First-principles data

Calculations on Ag₂O₃ (silver(III) oxide) (No. 43) with r2SCAN yield a mass that the first step gives off as O2 of 6.1 %.
Calculations on GdNiO₄Sr (No. 107) with r2SCAN yield a mass that the first step gives off as O2 of 1.5 %.
Calculations on K4LiIO6 (C2/m) with r2SCAN yield a mass that the first step gives off as O2 of 4.1 %.
Calculations on BaFe₄O₁₁Sr₃ (No. 65) with r2SCAN+U yield a mass that the first step gives off as O2 of 1.9 %.